First-principles data

HSE06@PBE predicts that magnesium aluminum oxide spinel (space group Fd-3m) (-0.5% isotropic strain within the (001) plane) has a calculated minimum direct band gap of 7.117 eV.

HSE06 gives cubic cesium lead trifluoride (space group Pm-3m) a calculated minimum direct band gap of 3.754 eV.